DFT results

Within PBE0-D3(BJ)/SMD//B3LYP-D4, low-k OSG hydrolysis in water with H3PO4 assisting (cluster Si(OSiH3)2(CH3)-OSiH3, Si-O bond broken) (associative attack at 1 molar etchant, with 3 more water molecules included explicitly) (remark: this method missed its lab check; the change with temperature is unreliable) is found to have a log10 of the Eyring rate constant per bond (s⁻¹) at 80 °C and 1 M etchant of -4.6 and a log10 of the Eyring rate constant per bond (s⁻¹) at 160 °C and 1 M etchant of -3.3. Within B3LYP-D4/C-PCM, the aqueous cleavage of the Si-N bond of Si(NH2)3-NH2 (a cluster model of silicon nitride) by HF2⁻ (3 further explicit waters, etchant at 1 mol/L, associative path) (remark: this method missed its lab check; ωB97M-V's Si-N barriers are far below those from measured etch rates) is found to have a Gibbs free energy rise ΔG (25 °C, between the two barrier-defining points of ωB97M-V) of 37.0 kJ/mol. Within r²SCAN+rVV10, one He atom in ZrO2 with an amorphous structure (single-cell bottleneck in a ring containing 3 zirconium and 3 oxygen atoms, center-to-nearest-atom distance 1.29 Å in the pristine glass, closest approach 1.98 Å between He and O) (remark: not checked against measurements; a learned potential made the glass; bonds of the glass change) is found to have an E_TS − E_gas for permeation (TS: highest point of the easiest path through the glass, gas: free-gas reference state) of 2.26 eV, an activation energy for diffusion, from the most stable site to the top of the easiest path through the glass of 2.11 eV and a ZPE-corrected minus uncorrected permeation barrier of 0.09 eV. gaseous CH3N(CH3)CH2CHNCH3 (partial pressure 10 Pa in 100 Pa of N2) was studied in unimolecular rate theory on PBE0-D3(BJ) (remark: the same calculation in ωB97M-V missed its lab check on main-group rates; faster routes may be missing), where its lg(k_upper / s⁻¹) at 100 °C, one-step unimolecular decomposition, sum over channels equals -16.5, its lg(k_upper / s⁻¹) at 200 °C, one-step unimolecular decomposition, sum over channels equals -8.8, its lg(k_upper / s⁻¹) at 300 °C, one-step unimolecular decomposition, sum over channels equals -3.7, its lg(k_upper / s⁻¹) at 400 °C, one-step unimolecular decomposition, sum over channels equals -0.2 and its temperature where the upper bound to the summed rate of one-step unimolecular decomposition pathways equals 0.01 s⁻¹ equals 345 °C. Within HSE06 on r²SCAN geometries, an O atom (bonded to 3 In and 1 Zn; 3.37 Å from the defect) at an O vacancy (charge +2; the missing O was bonded to 3 In and 1 Zn; nearest metals In at 2.5 Å, In at 2.5 Å, In at 2.6 Å, Zn at 2.7 Å and In at 3.3 Å) in amorphous phase of In-Ga-Zn-O with 10:1:1 cation stoichiometry (remark: such values missed their lab check; a learned potential made the glass) is found to have a NQCC C_Q for ¹⁷O of -1.93 MHz. Within RPBE + defect scattering theory, oxygen displaced off-center from the ruthenium lattice site in Ru2Si (Pnma, no. 62) (4c Ru position, closest atom Si at 2.45 Å) (remark: not checked against measurements) is found to have a Tr(Δρ_0)/(3c) (c → 0) of 35.7 μΩ cm per at.%. Within r²SCAN, Tc on Ga's site in InGaZnO4 (P2/m) (with its cations ordered, net spin 2 μB at charge +2 and 3 μB at charge +1) (remark: such energies were too low in their lab check) is found to have a vertical photoionisation energy for electron release from charge state +1 of 1.64 eV and an E_em^vert (h⁺ capture, initial q = +1) of 0.15 eV. Within HSE06, V_N near the Al2O3/GaN(0001) interface (1.5 Å into the GaN from interface 1, the Ga face, (0001), of GaN against Al2O3, at a site bonded to 4 Ga, Fermi level at the VBM of GaN, against N2 molecules) (remark: one site in one model; the defect moves or rebonds away from this site; includes a wider rearrangement of the stack; not converged with the cell's size; not checked against measurements) is found to have an E^f (q = +3) of -2.87 eV.